Simulation summary

Formula	Space group	System	Functional	Remark	Result
a-InGaZnO4	-	reaction Zn-O + H2 → Zn-H + H-O of one molecule with one Zn-O bond, one typical site, d(Zn–O) = 1.99 Å, ∠Zn–O–X = 107°, 108° and 126° to this bond, attacked Zn coordination 4 O, leaving O coordination 3 Zn + 1 In	r²SCAN on r²SCAN+rVV10 geometries	not checked against measurements; a learned potential made the glass; the search is unsure in glasses with a metal	energy of the molecule beside the bond before it reacts (relative to the free gas and the empty glass) 0.88 eV
monoclinic ZrO2	P21/c	nitrogen incorporated on the oxygen sublattice adjacent to tantalum incorporated on the zirconium sublattice (N_{O}–Ta_{Zr}), charge +1, spin 1/2, on the O site with 3 Zr at a mean 2.09 Å, about C1 symmetry, nucleus: Ta with 6 O at 1.93 to 2.20 Å and 1 N at 2.03 Å, part of the defect, 2.03 Å from the atom with the most spin	r²SCAN on HSE06 geometries	transition-metal guests' couplings missed their lab check; this charge is never the stable one; the isotropic part lacks core polarization; in a test radical the isotropic part was over 25% off the all-electron value	axial ¹⁸¹Ta hyperfine coupling b (A∥ = a + 2b) -3.50 MHz
amorphous oxide with a metal composition of In:Ga:Zn = 1:1:4	-	Zn atom (bonded to 4 O at 1.90 to 1.99 Å), defect-free, melt-quenched sample 6	HSE06 on r²SCAN geometries	such values missed their lab check; a learned potential made the glass; the sign means little, as η is near 1	quadrupole coupling C_Q of ⁶⁷Zn -14.2 MHz
polar orthorhombic HfO2	Pca21	magnesium incorporated on the hafnium sublattice adjacent to nitrogen incorporated on the oxygen sublattice (Mg_{Hf}–N_{O}), charge +2, spin 1/2, on the O site with 3 Hf at a mean 2.10 Å, about C1 symmetry, nucleus: Hf with 6 O at 2.05 to 2.22 Å and 1 N at 2.31 Å, 2.31 Å from the atom with the most spin	HSE06 hybrid DFT	the electron may be partly the host's own; the isotropic part lacks core polarization	principal ¹⁷⁷Hf hyperfine value (smallest in size) -5.18 MHz; principal ¹⁷⁷Hf hyperfine value (middle in size) -8.00 MHz; principal ¹⁷⁷Hf hyperfine value (largest in size) -8.96 MHz
otherwise hydrogen-covered germanium (110) face	-	band of the symmetric B-H stretch of BH2 bonded to two Ge (one mode per cell) at the reacting site after the step B2H6(g) → BH3* + BH3(g) (at two bonded surface atoms (bare Ge and bare Ge)), in-plane cell area of 1.4 nm²	r²SCAN+rVV10	not checked against measurements; the product may have lower forms	infrared intensity (per cell, field normal to the surface) 20 km/mol
SiHCl3* → SiHCl2* + Cl* on Si-terminated IrSi(011) (b < a < c) with 5.1 F nm⁻² preadsorbed	-	in-plane cell area 1.57 nm²	optB88-vdW//rev-vdW-DF2	not checked against measurements	reaction energy (each species adsorbed separately) -0.54 eV
OH-terminated α-cristobalite SiO2(101) with 4.9 single Si-OH groups per nm²	-	band of the O-H stretch of OH bonded to Si (2 modes per cell) at the reacting site after the step Ga-O-H* + HfCl4 → Ga-O-HfCl3* + HCl (earlier: GaMe3 binds at O-H and loses Me as CH4, then H2O replaces the grafted group's Me with OH, releasing CH4 (twice)), in-plane cell area of 1.6 nm²	r²SCAN+rVV10	not checked against measurements; the product may have lower forms	infrared intensity (per cell, field normal to the surface) 37 km/mol
CH3NH2* → CH3NH* + H* on Si/Ti-terminated Ti5Si3(0001)	-	-	rev-vdW-DF2	this method missed its lab check; the program warned about an electronic state	activation barrier from the adsorbed reactant 0.68 eV; energy of the transition state relative to the gas-phase reactant -0.74 eV
amorphous oxide with a metal composition of In:Ga:Zn = 1:3:6	-	Zn atom (bonded to 3 O and 1 H; to 4 O without the defect; 1.76 Å from the defect) at an O vacancy holding two H (charge 0; as two H on metals; the missing O was bonded to 1 Ga and 3 Zn; nearest metals Ga at 1.6 Å, Zn at 2.1 Å, Zn at 2.2 Å, Zn at 2.7 Å and Zn at 3.4 Å)	r2SCAN meta-GGA	such values missed their lab check; a learned potential made the glass	quadrupole coupling C_Q of ⁶⁷Zn -24.5 MHz; field-gradient asymmetry η 0.77
rutile (TiO2)	-	magnesium incorporated on the titanium sublattice adjacent to a missing oxygen atom (Mg_{Ti}–v_{O}), charge -1, spin 1/2, about C1 symmetry, nucleus: O with 3 Ti at 1.88 to 2.05 Å, 2.05 Å from the atom with the most spin, mean of 2 alike	HSE06 hybrid DFT	-	net p spin on the atom (in its PAW sphere) -0.006 electrons
Si(110), with one H on each top Si atom	-	etch step (*Si)(*SiH)2Si• + IF5(g) → (*Si)(*SiH)2SiF + IF4(g) (the dangling bond taking F from IF5), 1.25 nm² cell	RPBE//r²SCAN+rVV10	r2SCAN+rVV10 missed its lab check on barriers; semilocal DFT tends to lower or remove radicals' barriers	activation barrier (from the adsorbed state) -0.02 eV; transition-state energy (relative to the separated reactants) 0.03 eV
hexagonal GaN	-	lithium incorporated on the gallium sublattice adjacent to scandium incorporated on the gallium sublattice (Li_{Ga}–Sc_{Ga}), charge 0, spin 1, about Cs symmetry, nucleus: N with 3 Ga at 1.94 to 1.96 Å and 1 Li at 2.22 Å, with the most spin, mean of 2 alike	DD-PBE0 on HSE06 geometries	-	isotropic ¹⁴N hyperfine coupling a 11.5 MHz; axial ¹⁴N hyperfine coupling b (A∥ = a + 2b) 16.6 MHz; quadrupole coupling eQVzz/h of ¹⁴N 3.84 MHz; net spin on the atom (in its Voronoi cell) 0.710 electrons